First-principles data

O dangling bond (backed by one Si) with added H near the interface of SiO2 on Si(001) (model 4), 7.4 Å into the a-SiO2 from interface 1; DFT-HSE06 (remark: one site in one model; shallow levels aren't counted; a lower structure may be missing); stable charge state throughout the Si band gap: 0.00 e